monoclinic GaTe in C2/m, #12 by r²SCAN+rVV10 (remark: the highest polar mode's) -> zone-centre transverse optical phonon frequency 277 1/cm
alpha-F<sub>2</sub>HK in I4/mcm, #140 by r²SCAN+rVV10 (remark: the highest polar mode's) -> zone-centre transverse optical phonon frequency 1377 1/cm
HoO<sub>4</sub>P in I4<sub>1</sub>/amd, #141 by r²SCAN+D4 (remark: the highest polar mode's) -> zone-centre transverse optical phonon frequency 1067 1/cm
parascandolaite (F<sub>3</sub>KMg) by vdW-DF-cx (remark: the highest polar mode's) -> zone-centre transverse optical phonon frequency 454 1/cm